GGA-PBEsol run on Sn4GeSe5 (I4) finished: lattice parameter along the a axis = 9.297 Å, unit-cell parameter c = 5.916 Å, density ρ = 6.121 g/cm³, ⟨dNN⟩ = 2.821 Å
r²SCAN run on L12 GeNi3, (111) plane strained biaxially by -1.5% (remark: doubtful: the average over energy may be far from the value at the Fermi level itself, and can even change the other way) finished: electronic DOS in a window of about ±0.2 eV centered on the Fermi energy = 0.567 states/eV per atom
GGA-PBEsol run on Au2BrCs6I3 (C2) finished: mean clamped-ion dielectric constant = 3.128, n_avg (long-wavelength limit, mean over directions) = 1.769
r²SCAN run on InPO4 (indium phosphate) (Cmmm), shear strain of +3.6% between the [010] and [100] directions (remark: without LO-TO splitting) finished: top zone-centre optical mode = 873 cm⁻¹
GGA-PBEsol run on FeRh4RuTi6 (I4/mmm) finished: longitudinal sound velocity vl (polycrystalline) = 6.020 km/s, transverse elastic wave velocity in the polycrystal = 2.878 km/s, θD from elastic constants = 399.1 K
r²SCAN run on GeNi5Si (P4/mmm) finished: electronic DOS in a window of about ±0.2 eV centered on the Fermi energy = 0.257 states/eV per atom
HSE run on PdGeSi (I4mm) finished: ΔEf = -0.03 eV per atom
GGA-PBEsol run on CdCoSe4Sn (I-4) (remark: not the ground state) finished: ΔEf = -0.25 eV per atom